DFT results

| Crystal | Symmetry | System | Method | Remark | Formation energy [eV] |
|---|---|---|---|---|---|
| Sr2PdCu3Sn4 | P-4m2 | neutral point defect Va(Cu) (4-fold site), 30-atom cell, from the pure elements | HSE06 | doubtful: it includes the strain energy of another functional's geometry | 0.62 |
| MgSnSi2O6 | C2/c | neutral point defect Mg(Sn), 60-atom cell, from the pure elements | r²SCAN | - | -2.91 |
| Ta2Ru | Cmcm | neutral point defect Ta(Ru), 36-atom cell, Ru-rich | r²SCAN | - | 0.56 |
| Na3GaF6 | R-3 | neutral F interstitial, 30-atom cell, from the pure elements | r²SCAN+rVV10 | - | 0.62 |
| Chevrel-phase YMo6S8 | - | neutral point defect Va(S) (next to 3 Mo and 1 Y), 30-atom cell, from the pure elements | r²SCAN | - | 3.55 |
| Ba3CaMg2 | P4/mmm | neutral Ba vacancy (8-fold site), 24-atom cell, from the pure elements | HSE06 | doubtful: it includes the strain energy of another functional's geometry | 1.65 |
| Ag4Cu3 | R-3m | neutral Ag vacancy (next to 9 Ag and 3 Cu), 28-atom cell, Ag-rich | LDA | doubtful: it includes the strain energy of another functional's geometry | 1.18 |
| In5Ga3TeSe7 | Pm | neutral point defect Se(Ga) (site 3 of 3), 32-atom cell, from the pure elements | HSE06+D3(BJ) | doubtful: it includes the strain energy of another functional's geometry | 2.23 |
| Y3Fe4Ga4 | I-42m | neutral point defect Va(Ga), 33-atom cell, from the pure elements | MACE-MPA-0 (machine-learned potential) | - | 1.80 |
| WTi5C4Si2 | P3m1 | neutral point defect Va(Ti) (site 5 of 5), 48-atom cell, from the pure elements | r²SCAN | - | 6.46 |
| BaCa2Zn2Ga2 | R-3m | neutral Ga vacancy, 28-atom cell, from the pure elements | HSE06 | doubtful: it includes the strain energy of another functional's geometry | 1.52 |
| ScZn3GaO6 | R3m | neutral Zn vacancy (site 3 of 3), 33-atom cell, from the pure elements | r²SCAN | - | 6.28 |
| LaRu2Sb2 | P4/nmm | neutral point defect Va(Ru) (5-fold site), 30-atom cell, from the pure elements | HSE06 | doubtful: it includes the strain energy of another functional's geometry | 0.41 |
| FeCo2PtNi4 | P4mm | neutral point defect Fe(Co), 32-atom cell, from the pure elements | PBEsol | - | -0.07 |
| Ba2SnBiO6 | Fm-3m | neutral point defect Va(Ba), 40-atom cell, from the pure elements | PET-MAD-S 1.6 (machine-learned potential) | - | 6.87 |
| PdNiGe | P4/nmm | neutral point defect N(i), 24-atom cell, from the pure elements | optB88-vdW | doubtful: it includes the strain energy of another functional's geometry | 4.04 |
| Ga5AlP2As4 | P3m1 | neutral point defect Va(Ga) (site 2 of 5), 36-atom cell, from the pure elements | WC | doubtful: it includes the strain energy of another functional's geometry | 3.95 |
| Y3TiGa12 | P4/mmm | neutral point defect N(i), 32-atom cell, from the pure elements | r²SCAN+D3(BJ) | - | 0.52 |
| Pt7Ag5 | C2/m | neutral point defect Va(Ag) (site 3 of 3), 36-atom cell, Ag-rich | r²SCAN+rVV10 | - | 1.05 |
| PbVO3Cl | Pnma | neutral point defect Pb(i), 48-atom cell, from the pure elements | r²SCAN+rVV10 | doubtful: it includes the strain energy of another functional's geometry | 1.71 |
| Nb2WTiC4 | R3m | neutral point defect Ti(W), 32-atom cell, from the pure elements | r²SCAN+SOC | doubtful: it includes the strain energy of another functional's geometry | -2.87 |
| InGa2Al4P7 | Imm2 | neutral point defect Va(Ga) (site 1 of 2), 28-atom cell, from the pure elements | HSE06 | doubtful: it includes the strain energy of another functional's geometry | 3.74 |
| ZrSn4S2Se8 | P3m1 | neutral Se-on-Sn antisite (site 1 of 4), 45-atom cell, from the pure elements | MACE-MPA-0+D3(BJ) (machine-learned potential) | - | 1.86 |
| MnZn2O3 | Cc | neutral point defect H(i), 36-atom cell, from the pure elements | r²SCAN+rVV10 | - | 1.39 |